Computed values

α-V2O5 in Pmmn, interstitial Li | HSE (remark: further charges may be stable) | PL FWHM (300 K, hole capture, initial charge 0): 0.66 eV